DFT results

Within DFT-HSE06, the complex formed by F at the O position and As at the Ge position (F_O–As_Ge) in rutile germanium dioxide (charge +1, spin 1/2, about Cs symmetry, nucleus: O with 2 Ge at 1.86 to 1.93 Å and 1 As at 1.90 Å, 1.9 Å from the atom with the most spin) (remark: this charge is never the stable one) is found to have an isotropic ¹⁷O hyperfine coupling a of -94.9 MHz, an axial ¹⁷O hyperfine coupling b (A∥ = a + 2b) of -19.7 MHz, a quadrupole coupling eQVzz/h of ¹⁷O of 8.45 MHz, a field-gradient asymmetry η of 0.12, a net spin on the atom (in its Voronoi cell) of 0.117 electrons and a net s spin on the atom (in its PAW sphere) of 0.011 electrons.

Within B3LYP-D4/C-PCM with no outer waters, aqueous-phase [Cu(NH3)4(H2O)]3+ (square pyramidal, singlet) is found to have a shortest bond length from Cu to ammonia of 1.916 Å, a longest bond length from Cu to ammonia of 1.927 Å and a bond length from Cu to water of 2.306 Å.

Sb on C's site next to a vacancy of C in C [Fd-3m] (in the lowest form on its migration path) was studied in DFT-HSE06 (remark: depends on the cell's size; the same calculation in r2SCAN missed its lab check), where its relaxation volume (charge -1, Fermi level at the valence band top) equals 10.6 Å³ and its relaxation volume (charge -1, Fermi level at the conduction band bottom) equals 9.8 Å³.

Within r2SCAN on PBEsol geometries, randomly placed Si atoms on Al sites in Al3Sc [Pm-3m] (2.9 per 100 lattice sites, or 4% of the Al sites) is found to have a density of states at the Fermi level of 0.31 states/(eV atom).

a shorted capacitor of polar (Pca21) Hf0.5Zr0.5O2 (001) between Pt(111) electrodes (8 cation planes thick, ordered alloy, fcc Pt strained to fit the film, abrupt single-domain model, polarization counted from cubic fluorite) was studied in PBEsol in Quantum ESPRESSO on r2SCAN+rVV10 geometries (remark: not checked against measurements; the electrode is strained by up to 5.7%; an electrode reconstructed), where its out-of-plane electric field in the film (negative if it opposes the polarization) equals 2.3 MV/cm.

Cd–Te bond oxidation in Cd(OH)(H2O)2-TeH (CdTe cluster model) by aqueous H2O2 (3 further explicit waters, etchant at 1 mol/L, multistep oxidation) was studied in ωB97M-V/C-PCM//B3LYP-D4 (remark: this method missed its lab check; a structure keeps a stray imaginary mode; includes the metal's uptake of water; the metal may hold too few waters), where its Gibbs energy of the fourth transition state relative to the separated reactants (Te-O forms and 2 H transfers, 25 °C) equals -139.2 kJ/mol, its Gibbs energy of the fourth intermediate relative to the separated reactants (with the bond whole and a new group other than water on the metal after the oxidant has split, 25 °C) equals -171.2 kJ/mol, its Gibbs energy of the fifth transition state relative to the separated reactants (H transfer, 25 °C) equals -168.3 kJ/mol, its Gibbs energy of the fifth intermediate relative to the separated reactants (with the bond whole and a new group other than water on the metal after the oxidant has split, 25 °C) equals -184.8 kJ/mol, its Gibbs energy of the sixth transition state relative to the separated reactants (2 H transfers, 25 °C) equals -167.6 kJ/mol and its Gibbs energy of the sixth intermediate relative to the separated reactants (with the bond whole and a new group other than water on the metal after the oxidant has split, 25 °C) equals -184.1 kJ/mol.

C trapped at a vacancy of Zr in ZrB2 (zirconium diboride) [P6/mmm] was studied in PBEsol on rescaled r2SCAN geometries (remark: not checked against measurements), where its log10 of the vacancies per host atom needed to trap half of the C (100 °C) equals -26.0, its log10 of the vacancies per host atom needed to trap half of the C (400 °C) equals -15.1 and its log10 of the vacancies per host atom needed to trap half of the C (800 °C) equals -10.1.

a slab model of the orthorhombic Pca21 ZrO2 (010) surface (free-standing, 6 cation layers) (polar axis c, 2×1 cell, bare, doped with 2 Gd for Zr and 1 O vacancy per 54 Å² cell, dopants in the second cation layer) was studied in one-shot HSE06 on r2SCAN+rVV10 orbitals and geometries (remark: not checked against measurements; the doped film is only metastable), where its solution energy (taking up bixbyite Gd2O3 and giving off monoclinic ZrO2) equals 0.008 eV per Gd.

An O interstitial (O_i) in monoclinic zirconia [P2_1/c] (net spin 1 μB at charge +1 and 0 μB at charge 0) was studied in DFT-r2SCAN (remark: one charge is never the lowest (negative U); one vibration describes it poorly; from an extrapolated curve; such values missed their lab check), where its Huang Rhys factor (charge +1, from the geometry of charge 0) equals 33.

Within rev-vdW-DF2, the reaction cyclo[C(CH)CHCHCHCH]* + O* → cyclo[C(C)CHCHCHCH]* + OH* on Rh(100) (remark: this method missed its lab check) is found to have an activation barrier from the separately adsorbed reactants of 1.08 eV.

P21/c HfO2 with 6.25% of the cations replaced by Sr and 6.25% by W (stress-free, one quasi-random Hf28Sr2W2O64 cell) was studied in DFT-PBEsol, where its mean static permittivity (at fixed strain) equals 20.3, its lowest principal static permittivity (at fixed strain) equals 16.5, its middle principal static permittivity (at fixed strain) equals 21.3 and its highest principal static permittivity (at fixed strain) equals 23.0.

An O atom (bonded to 3 Ga at 1.84 to 1.91 Å) in amorphous phase of In-Ga-Zn-O with 1:4:1 cation stoichiometry (defect-free, quenched sample 5) was studied in r2SCAN with semicore states (remark: such values missed their lab check; a learned potential made the glass), where its quadrupole coupling C_Q of ¹⁷O equals 6.13 MHz.